DFT results

Calculations on CsErO2 (I-42d) with r2SCAN yield a formation enthalpy of -2.9 eV per atom.

With r²SCAN+rVV10, we obtain for CsFe3Te3 (P-3) a formation enthalpy of -0.4 eV per atom.

Calculations on In4Pd3Zn (Im-3m) with r²SCAN+rVV10 yield a formation enthalpy of -0.4 eV per atom.

With r2SCAN, we obtain for Sc3BN (R-3m) a formation enthalpy of -1.1 eV per atom.

With rev-vdW-DF2, we obtain for HfSe2 (R-3m) a formation enthalpy of -1.3 eV per atom.

With r²SCAN+U, we obtain for FeO6V2 (C2/c) a formation enthalpy of -2.2 eV per atom. In experiments on FeO6V2 (phase not stated), the formation enthalpy is -1899 kJ/mol (298 K).

Calculations on PdPS (Pbcn) with r²SCAN+rVV10 yield a formation enthalpy of -0.5 eV per atom.

With r²SCAN+rVV10, we obtain for Ca3Al2O6 (I4/mmm) a formation enthalpy of -3.3 eV per atom. Experimentally, Ca3Al2O6 (Pa-3) has a formation enthalpy of -861 kcal/mol (298 K).

With r2SCAN, we obtain for C6Na (R-3m) a formation enthalpy of 0.0 eV per atom.

Calculations on HfN4TaTi2 (P4/mmm) with r2SCAN yield a formation enthalpy of -1.7 eV per atom.

With r2SCAN, we obtain for HgPd5S (P4/mmm) a formation enthalpy of -0.2 eV per atom.

Calculations on GeTaW (P-62m) with r2SCAN yield a formation enthalpy of -0.2 eV per atom.